Crystal, Space group, Case, Functional, Remark, Result
ordered PdGe0.5Si0.5, "P21/m, no. 11", +3% [001]/[100] shear strain, DFT (PBEsol), -, "near-Fermi-level density of states (DOS, window half-width ≈ 0.2 eV) 0.288 states/eV per atom; strain energy per atom 4.012 meV atom⁻¹; shearing stress 2.849 GPa"
Ti4VN5, R-3m, "+2.25% biaxial strain in the (11-20) plane, other dimensions held", DFT (PBEsol), -, "near-Fermi-level density of states (DOS, window half-width ≈ 0.2 eV) 0.483 states/eV per atom; strain energy per atom 19.94 meV atom⁻¹; avg. in-plane stress (+ = tension) 14.99 GPa"
Ti3TaIrCu5, "Amm2, no. 38", 8 GPa, vdW-DF-C09, -, "near-Fermi-level density of states (DOS, window half-width ≈ 0.2 eV) 0.512 states/eV per atom"
RhCo, "P-6m2, no. 187", (10-10)-plane biaxial strain: +2.4%, vdW-DF, -, "near-Fermi-level density of states (DOS, window half-width ≈ 0.2 eV) 1.131 states/eV per atom; ⟨vF⟩ 3.566 10⁵ m/s; spin polarization near the Fermi level -41.51 %; largest local magnetic moment (spin contribution) 1.950 μB; strain energy per atom 16.52 meV atom⁻¹; avg. in-plane stress (+ = tension) 7.773 GPa"
rock-salt ZrN, -, 6 GPa, DFT (PBE), -, "near-Fermi-level density of states (DOS, window half-width ≈ 0.2 eV) 0.320 states/eV per atom; ⟨vF⟩ 10.48 10⁵ m/s"
Zr2PtAg, P4/mmm, -, r2SCAN meta-GGA, -, "near-Fermi-level density of states (DOS, window half-width ≈ 0.2 eV) 0.937 states/eV per atom; ⟨vF⟩ 3.951 10⁵ m/s"
ordered EuCd0.5Zn0.5, "P4/mmm, no. 123", 3 GPa, r2SCAN meta-GGA, doubtful, "near-Fermi-level density of states (DOS, window half-width ≈ 0.2 eV) 1.191 states/eV per atom; spin polarization near the Fermi level 59.68 %"
AlSbNP, "P3m1, no. 156", -, PBE+D3(BJ), -, "near-Fermi-level density of states (DOS, window half-width ≈ 0.2 eV) 0.169 states/eV per atom; ⟨vF⟩ 5.403 10⁵ m/s"
AgIn, R-3m, +2% biaxial strain in the (0001) plane, DFT-LDA, -, "near-Fermi-level density of states (DOS, window half-width ≈ 0.2 eV) 0.363 states/eV per atom"
RuFe3Pb4, "R3, no. 146", at the lattice parameters of RuFe3Sn4, DFT (PBE), -, "near-Fermi-level density of states (DOS, window half-width ≈ 0.2 eV) 1.056 states/eV per atom; spin polarization near the Fermi level -57.76 %; largest local magnetic moment (spin contribution) 1.987 μB"
CrMnO4, "Cmmm, no. 65", 15 GPa, DFT-LDA, -, "near-Fermi-level density of states (DOS, window half-width ≈ 0.2 eV) 0.479 states/eV per atom; spin polarization near the Fermi level -50.71 %; largest local magnetic moment (spin contribution) 2.098 μB"
TiMnSi2, P21, -1% uniaxial strain along [001], DFT (PBEsol), -, "near-Fermi-level density of states (DOS, window half-width ≈ 0.2 eV) 0.641 states/eV per atom; spin polarization near the Fermi level 4.03 %; largest local magnetic moment (spin contribution) 0.573 μB; strain energy per atom 0.839 meV atom⁻¹; σ (uniaxial, tension positive) -2.033 GPa"
ordered W0.5Mo0.5N, "P63/mmc, no. 194", uniaxial strain ε = +3% along [1-100], SCAN, -, "near-Fermi-level density of states (DOS, window half-width ≈ 0.2 eV) 0.334 states/eV per atom"
WP, P-6m2, -, TPSS, -, "near-Fermi-level density of states (DOS, window half-width ≈ 0.2 eV) 0.399 states/eV per atom; ⟨vF⟩ 6.613 10⁵ m/s"
Co2NiMn, "I4/mmm, no. 139", -, DFT (PBE), doubtful, "near-Fermi-level density of states (DOS, window half-width ≈ 0.2 eV) 1.347 states/eV per atom; spin polarization near the Fermi level -43.25 %"
Fe3AlH, "Pm-3m, no. 221", "uniaxial ε_[110] = -2.4%, ε⊥ = 0", DFT (PBEsol), -, "near-Fermi-level density of states (DOS, window half-width ≈ 0.2 eV) 0.720 states/eV per atom; spin polarization near the Fermi level -80.44 %; largest local magnetic moment (spin contribution) 1.851 μB; strain energy per atom 6.070 meV atom⁻¹; σ (uniaxial, tension positive) -8.595 GPa"
TaMoSe3Te, "P3m1, no. 156", -, PBE+D3(BJ), -, "near-Fermi-level density of states (DOS, window half-width ≈ 0.2 eV) 0.460 states/eV per atom"
MnRh3B2C2, "P-6m2, no. 187", uniaxial strain ε = +1.2% along [0001], DFT-LDA, -, "near-Fermi-level density of states (DOS, window half-width ≈ 0.2 eV) 0.291 states/eV per atom; strain energy per atom 0.386 meV atom⁻¹; σ (uniaxial, tension positive) 1.296 GPa"
Pt6TiSi2, "P-6, no. 174", 9 GPa, DFT-LDA, -, "near-Fermi-level density of states (DOS, window half-width ≈ 0.2 eV) 0.221 states/eV per atom"
alpha-Sn, -, -, PBE+D2, -, "near-Fermi-level density of states (DOS, window half-width ≈ 0.2 eV) 0.052 states/eV per atom"
Ga3N2As, "P3m1, no. 156", (0001)-plane biaxial strain: -1%, WC, -, "near-Fermi-level density of states (DOS, window half-width ≈ 0.2 eV) 0.129 states/eV per atom"
MgScPtSi, "P63mc, no. 186", uniaxial strain ε = -4.5% along [1-100], revPBE, -, "near-Fermi-level density of states (DOS, window half-width ≈ 0.2 eV) 0.413 states/eV per atom"
Ti2HfCN2, "I4mm, no. 107", (001)-plane biaxial strain: +2.4%, DFT (PBEsol), -, "near-Fermi-level density of states (DOS, window half-width ≈ 0.2 eV) 0.356 states/eV per atom; strain energy per atom 23.12 meV atom⁻¹; avg. in-plane stress (+ = tension) 14.35 GPa"
CdIBr, "P4/nmm, no. 129", -, PW91, -, "near-Fermi-level density of states (DOS, window half-width ≈ 0.2 eV) 0.136 states/eV per atom"
EuGeN2, "P3m1, no. 156", -, DFT (PBEsol), doubtful, "near-Fermi-level density of states (DOS, window half-width ≈ 0.2 eV) 0.837 states/eV per atom; spin polarization near the Fermi level 87.80 %"
Sr2TiRuO6, I4/m, +3% uniaxial strain along [001], r2SCAN meta-GGA, -, "near-Fermi-level density of states (DOS, window half-width ≈ 0.2 eV) 0.220 states/eV per atom; spin polarization near the Fermi level -100 %; largest local magnetic moment (spin contribution) 1.465 μB; strain energy per atom 7.735 meV atom⁻¹; σ (uniaxial, tension positive) 6.917 GPa"
NiAs-type MoN, P63/mmc, +2.25% biaxial strain in the (11-20) plane, PW91, -, "near-Fermi-level density of states (DOS, window half-width ≈ 0.2 eV) 0.529 states/eV per atom; ⟨vF⟩ 6.373 10⁵ m/s"
ordered Sb0.5P1.5In, "P-6m2, no. 187", at the lattice parameters of SbIn2As3, DFT (PBE), doubtful, "near-Fermi-level density of states (DOS, window half-width ≈ 0.2 eV) 0.477 states/eV per atom"
HfMoCN, "P3m1, no. 156", -, DFT (PBEsol), -, "near-Fermi-level density of states (DOS, window half-width ≈ 0.2 eV) 0.355 states/eV per atom; ⟨vF⟩ 3.973 10⁵ m/s"
InGaCuO4, "R3m, no. 160", "uniaxial ε_[0001] = +2%, ε⊥ = 0", DFT (PBEsol), -, "near-Fermi-level density of states (DOS, window half-width ≈ 0.2 eV) 0.367 states/eV per atom; spin polarization near the Fermi level -82.59 %; largest local magnetic moment (spin contribution) 0.612 μB; strain energy per atom 2.971 meV atom⁻¹; σ (uniaxial, tension positive) 4.155 GPa"
ordered Ta0.75Nb0.25N, "P3m1, no. 156", -, DFT (PBE), -, "near-Fermi-level density of states (DOS, window half-width ≈ 0.2 eV) 0.220 states/eV per atom"
SrGdCuO4, "I4mm, no. 107", -, PW91+U, -, "near-Fermi-level density of states (DOS, window half-width ≈ 0.2 eV) 0.259 states/eV per atom; spin polarization near the Fermi level 0.83 %; largest local magnetic moment (spin contribution) 6.845 μB"